Calculated properties

At the rev-vdW-DF2 level, outward hopping of P at the Si termination of CoSi2(111) (2.0 P atoms/nm², from its most stable site up to 2.58 Å deep to that on the surface) (remark: not checked against measurements; the thin clean slab is slightly more stable with its upper planes slid; metastable, as a structure with a displaced host atom lies over 1 eV lower; the saddle leads to a state with a displaced host atom; not the effective barrier, as the route passes a lower minimum that would trap the atom) shows a transition-state energy relative to the initial state, excluding zero-point energy of 0.08 eV.

According to rev-vdW-DF2, the reaction Hf(cyclo[CCHCHCHCH])CpCl2* → HfCpCl2* + cyclo[CCHCHCHCH]* on Hf/N-terminated HfN(100) (remark: the saddle is mainly another motion than the bond's breaking) has a r(Hf···C) of the scissile bond in the transition structure of 2.61 angstrom, a magnitude of the imaginary frequency at the transition state in the rigid-slab approximation of 29 1/cm, a q_ads(TS), net Bader charge of -1.45 e and a ZPVE correction to the forward barrier height of 0.01 eV.

At the r2SCAN+rVV10 level, the etch step (*N)2(*NH)Si(CF3) + HF(g) + H2O(g) → (*N)2SiF(CF3) + *NH2 + H2O(g) (HF breaking the Si-N back bond (to *NH), with H2O as the proton's relay) on β-Si3N4(0001) with NH2 and NH coverages of 6.0 and 6.0 nm⁻² (1.50 nm² cell) (remark: the path runs on past a lower adduct) shows a theoretical E_LUMO − E_HOMO of the reacted thin slab (surface states counted, any gas product removed) of 3.99 eV.

At the HSE06-D3(BJ)//r2SCAN+rVV10 level, the reaction O-H* + WF6 → O-WF5* + HF (first ligand exchange) on 4H-SiC(0001) terminated by OH at full coverage, one per top Si atom (0.98 nm² cell) (remark: not checked against measurements; on the hexagonally stacked one of this polytype's two terraces; that state lies past the path's highest saddle) shows an adsorption energy prior to reaction, negative for binding of -0.20 eV.

According to TASK, an O vacancy near the interface of HfO2 on GaAs(110) (0.8 Å into the amorphous HfO2 from interface 1, the upper (110) face of GaAs against HfO2, at a site bonded to 1 Ga + 2 Hf) (remark: one site in one model; one charge is only metastable; the same calculation in HSE06 missed its lab check) has an E(+1/0) − EV, with EV of GaAs of -0.44 eV.

At the HISS level, a nearest-neighbor O_{As}–H_{i} pair in zinc-blende gallium arsenide (net spin 1 μB at charge +1 and 0 μB at charge 0, in a metastable form at charge 0) (remark: one charge is never the lowest (negative U); it has rearranged away from the named sites; one vibration describes it poorly; other motions may carry the capture; from an extrapolated curve; such barriers missed their lab check, and real ones can be far lower) shows a Marcus barrier for conduction-band electron capture by the +1 charge state of 0.01 eV.

According to HSE06 hybrid DFT, a nearest-neighbor C_{Al}–Ca_{Al} pair in alpha-alumina (charge +1, spin 1/2, about C1 symmetry, nucleus: O with 2 Al at 1.80 to 1.83 Å and 1 Ca at 2.08 Å, with the most spin) (remark: a lower, rearranged state exists) has a ¹⁷O HFC principal value Aii (lowest in magnitude) of 27.3 MHz, a ¹⁷O HFC principal value Aii (second largest in magnitude) of 27.9 MHz, a ¹⁷O HFC principal value Aii (greatest in magnitude) of -290 MHz and a core spin-polarisation contribution to A_iso(¹⁷O) of 87.8 MHz.

According to r2SCAN meta-GGA, a nearest-neighbor P_{Se}–Re_{W} pair in 2H-tungsten diselenide (2H polytype, at the measured lattice, charge 0, Cs symmetry, atom: the defect's P, with 1 Re and 2 W as neighbours) has an Einstein wavenumber ν̃_E in the stiffest direction with the remaining atoms held fixed of 369 1/cm, a second-highest vibrational wavenumber from the single-atom partial Hessian (all other atoms frozen) of 326 1/cm and an Einstein wavenumber along the softest principal axis (all other atoms fixed) of 320 1/cm.